Simulation summary

According to r²SCAN+rVV10, ZnSnS (zinc tin sulfide) (P2$_1$) has a mean atomic volume of 24.2 Å^3/atom.
At the hybrid DFT (HSE06) level, NaCaAs (sodium calcium arsenide) (F$\bar{4}$3m) shows a mean atomic volume of 27.8 Å^3/atom.
At the DFT (r2SCAN) level, V$_5$Mn$_4$C$_3$ (vanadium manganese carbide) (I4/mmm) shows a mean atomic volume of 11.2 Å^3/atom.
According to r²SCAN+rVV10, ZrO$_5$C$_2$ (P$\bar{1}$) has a mean atomic volume of 12.4 Å^3/atom.
At the DFT (r2SCAN) level, W$_4$Si$_3$ (tungsten silicide) (I$\bar{4}$3d) shows a mean atomic volume of 15.0 Å^3/atom.
At the DFT (r2SCAN) level, Pm$_3$Sc$_3$Tl$_2$C$_2$ (promethium scandium thallium carbide) (R$\bar{3}$m) shows a mean atomic volume of 22.4 Å^3/atom.
According to r²SCAN+rVV10, CdLaAsO (P4/nmm) has a mean atomic volume of 20.4 Å^3/atom.
At the DFT (r2SCAN) level, Sr$_4$N$_2$S (Pnma) shows a mean atomic volume of 22.7 Å^3/atom.
According to DFT (r2SCAN), AlMo$_3$N$_5$ (aluminum molybdenum nitride) (C222$_1$) has a mean atomic volume of 10.1 Å^3/atom.
According to r²SCAN+U, Cu$_2$Ni$_2$O$_5$ (copper nickel oxide) (Pnnm) has a mean atomic volume of 10.1 Å^3/atom.
At the r²SCAN+rVV10 level, MgGeBi2 (R3m) shows a mean atomic volume of 29.2 Å^3/atom.
At the DFT (r2SCAN) level, FeNiAs (iron nickel arsenide) (P4/nmm) (spin polarisation off) shows a mean atomic volume of 12.3 Å^3/atom.
At the r²SCAN+rVV10 level, ZnSn$_2$Sb$_2$ (zinc tin antimonide) (I4$_1$/amd) shows a mean atomic volume of 31.9 Å^3/atom.
According to DFT (r2SCAN), Sr$_3$BiO$_5$ (strontium bismuth oxide) (P1) has a mean atomic volume of 17.1 Å^3/atom.
According to DFT (r2SCAN), BiCo$_2$O$_6$ (bismuth cobalt oxide) (P$\bar{3}$1m) has a mean atomic volume of 10.5 Å^3/atom.
At the DFT (r2SCAN) level, AuAl$_5$Si$_4$ (gold aluminum silicide) (Pmma) shows a mean atomic volume of 19.4 Å^3/atom.
According to r²SCAN+U, Fe$_2$NiSiO$_6$ (C2/m) has a mean atomic volume of 10.2 Å^3/atom.
At the DFT (r2SCAN) level, TiMo$_2$N$_4$ (titanium molybdenum nitride) (C2/m) shows a mean atomic volume of 10.7 Å^3/atom.
According to DFT (r2SCAN), Mg$_3$B$_2$N$_4$ (P4$_2$/nnm) has a mean atomic volume of 14.8 Å^3/atom.
At the DFT (r2SCAN) level, NbO2F (P42/m) shows a mean atomic volume of 17.1 Å^3/atom.
At the DFT (r2SCAN) level, MnSr$_2$OS$_3$ (P1) shows a mean atomic volume of 22.9 Å^3/atom.
According to DFT (r2SCAN), Rh$_2$Sn$_6$Ge (rhodium tin germanide) (P$\bar{3}$m1) has a mean atomic volume of 24.4 Å^3/atom.
According to r²SCAN+rVV10, Sc$_2$MgSiSe$_6$ (P$\bar{1}$) has a mean atomic volume of 23.4 Å^3/atom.
At the DFT (r2SCAN) level, ErRu₃O₉ (P3̄m1) shows a mean atomic volume of 12.6 Å^3/atom.